Simulation summary

DFT-r2SCAN predicts that orthorhombic Sc7Co2S2 (space group Imm2, No. 44) has a magnetic moment of 0.00 μB per atom.